Simulation summary

OsAl [Pm-3m], free-standing 0.45 nm diameter [111] nanowire, 6 atoms per repeat, as Al3Os3, 300 K, current along the wire / RPBE on rescaled r2SCAN geometries (remark: not checked against measurements) / G_ball (ΔEF = -0.2 eV) 3.98 G₀ / G_ball (ΔEF = -0.1 eV) 4.00 G₀ / G_ball (ΔEF = +0.1 eV) 3.99 G₀ / G_ball (ΔEF = +0.2 eV) 3.89 G₀
the gas-phase ligand exchange SiH(CH3)3 + GeH4 → SiH2(CH3)2 + GeH3CH3 / ωB97M-V//ωB97X-D3(BJ) (remark: not checked against measurements) / 298 K reaction enthalpy 18.6 kJ/mol / Gibbs free energy of the products relative to the reactants at 100 °C and 1 bar 11.9 kJ/mol / Gibbs free energy of the products relative to the reactants at 200 °C and 1 bar 10.1 kJ/mol / Gibbs free energy of the products relative to the reactants at 300 °C and 1 bar 8.3 kJ/mol / Gibbs free energy of the products relative to the reactants at 400 °C and 1 bar 6.6 kJ/mol
acac ligand loss from AlH(acac)* to give AlH* and acac* on RuAl(110) with Al/Ru termination, acac: acetylacetonate / rev-vdW-DF2 (remark: this method missed its lab check; DFT didn't follow the whole path) / ETS − EIS, with the adsorbed reactant as initial state 1.51 eV
the gas-phase ligand exchange Co(CH2CHCH2)(CO)3 + SiCl4 → CoCl(CO)3 + SiCl3CH2CHCH2 / ωB97M-V//ωB97X-D3(BJ) (remark: not checked against measurements) / H(TS) − H(separated reactants) at 298 K for triplet step 2 of 2 50.4 kJ/mol
aqueous cleavage of the Si-O bond of Si(OH)3-OSO2OH (a cluster model of SiO2 in sulfuric acid) by OH⁻ with N(CH3)4⁺, reactants plus 3 explicit H2O, preformed etchant complex conc. 1 M, associative mechanism / r2SCAN-D4/SMD//B3LYP-D4 (remark: this method missed its lab check; rough, as its top isn't a saddle) / Δ‡G at 25 °C (greatest increase from the reactants or any preceding local minimum) 43.9 kJ/mol / log10 of the pseudo-first-order Eyring rate constant per bond in s⁻¹ at 25 °C and 1 mol/L preassociated etchant 5.1
fluorinated monoclinic HfO2(001), with 7.6 bridging F per nm², surface Hf atom (bonded to 4 O and 2 F, and to Cl of the adsorbate; 1.1 Å below the adsorbate-free surface's top heavy atom) beside intact adsorbed Cl2, coverage 0.95 per nm² / HSE06 ΔSCF on r2SCAN+rVV10 geometries (remark: its lab check passed, but had no case like this; one of several forms of this termination; the surface is metastable, as it has a lower form; less sure for a transition metal in a compound) / Hf 4f7/2 CLS relative to the substrate component 0.15 eV
hexagonal La2O3 [P-3m1], Si on La's site next to Si on La's site, charge 0, C1 but nearly Cs symmetry, atom: the defect's Si with the longer distance to its nearest O, with 3 O and 1 La as neighbours / DFT-r2SCAN / maximum eigenvalue of the atom's 3×3 on-site Hessian block (all other atoms frozen) 24.7 eV/Å² / on-site IFC (intermediate axis, other atoms fixed) 22.8 eV/Å² / self-force constant along the softest principal axis with the rest of the lattice frozen 13.0 eV/Å²
wurtzite ZnO, substitutional Pd impurity at the Zn site, charge 0, spin 1, about Cs symmetry, nucleus: Zn with 4 O at 1.96 to 1.99 Å, 3.12 Å from the atom with the most spin, mean of 2 alike / DD-PBE0 on HSE06 geometries / ⁶⁷Zn electric quadrupole coupling e²qQ/h -4.24 MHz / Voronoi spin population of the atom 0.003 electrons
monoclinic ZrO₂, substitutional Ge impurity at the Zr site paired with a substitutional Sc impurity at the Zr site, charge 0, spin 1/2, about C1 symmetry, nucleus: Zr with 7 O at 2.04 to 2.33 Å, 2.17 Å from the atom with the most spin / DD-PBE0 on HSE06 geometries (remark: a lower, rearranged state exists; the isotropic part lacks core polarization) / ⁹¹Zr dipolar hyperfine term T (A∥ = a_iso + 2T) -0.74 MHz
oxidation of the Si-H bond of Si(SiH₃)₃-H by H₂O₂ in HF-containing aqueous solution, Si(SiH₃)₃-H modelling Si, 3 extra explicit H2O, preassociated etchant at 1 mol/L, concerted oxidation / ωB97M-V/SMD//B3LYP-D4 (remark: this method missed its lab check) / solvation part of ΔG_act (continuum model, T = 25 °C) -21.4 kJ/mol / contribution of the zero-point energy change to the free energy of activation at 25 °C -6.0 kJ/mol / ΔH‡_thermal (25 °C, excl. ZPE) 3.2 kJ/mol
wurtzite Zn₀.₆₇Mg₀.₃₃O with indium substituted on 4.17% of cation sites and a compensating cation-vacancy concentration of 2.08% of cation sites, zero stress, single Zn₂₉Mg₁₆In₂O₄₈ SQS, monodomain state / DFT (LDA) (remark: the same calculation in r2SCAN+rVV10 missed its lab check; functionals disagree widely) / piezoelectric coefficient d33 22.3 pm/V / d33,f of a substrate-clamped film along the c axis 10.74 pm/V
IrSi [Pnma, orthorhombic], dissolved Ga, rich limits from the elemental reference phases or the onset of spontaneous vacancy formation, neglecting secondary compound phases / RPBE on r2SCAN geometries (remark: the same calculation in r2SCAN missed its lab check) / activation energy for Si-vacancy-mediated diffusion at equilibrium under Ir-rich conditions, referenced to the most stable site 2.85 eV / Si-rich equilibrium activation enthalpy of diffusion via V_Si, with its most stable site as the zero of energy 5.25 eV
N₂O adsorbed on the (110) face of molybdenum already covered with 2.3 cyclopentadienyl ligands per square nanometer, simulation cell of 1.75 nm² in the surface plane / rev-vdW-DF2 (remark: an adsorbed state may be short-lived; it may split as it lands) / total net Bader charge summed over the adsorbate atoms -1.69 e / ΔΦ (after minus before adsorption) 0.32 eV / highest unscaled harmonic adsorbate frequency ω_max 980 cm-1
H₃O⁺-assisted cleavage of the Si-H bond of Si(OH)₃-H by HF in aqueous solution, reactants plus 3 explicit H2O, preformed etchant complex conc. 1 M, associative mechanism / LC-ωPBE-D3(BJ)/SMD//B3LYP-D4 (remark: this method missed its lab check; the change with temperature is unreliable) / log10 of the pseudo-first-order Eyring rate constant per bond in s⁻¹ at 80 °C and 1 mol/L preassociated etchant -0.2
AlN(10-10), with one F on each top Al and one H on each top N, Cl atom (in BCl2; bonded to B; one of 2 alike) of reacted BCl3 (split into BCl2F (with F from the slab, with no bond to the surface) and Cl (on Al)), surface coverage 1.08 nm⁻² / r2SCAN+rVV10 (remark: other products may be lower) / Cl–B bond length 1.73 Å / perpendicular height above the outermost heavy atom of the adsorbate-free substrate 3.0 Å
ZnGaInO₄ [P2/m, monoclinic], substitutional W impurity at the In site paired with the Ga vacancy, with an ordered cation distribution, In sublattice site surrounded by 6 O at 2.19 Å on average, net spin moment 2 μB when the charge is +2 and 1 μB when it is +1 / DFT-HSE06 (remark: such barriers missed their lab check, and real ones can be far lower) / Marcus-theory energy barrier to electron capture, initial charge +2 0.45 eV / classical barrier for hole capture at charge state +1 (configuration-coordinate diagram) 0.01 eV / non-radiative hole-capture barrier by Marcus theory, starting from charge state +1 0.02 eV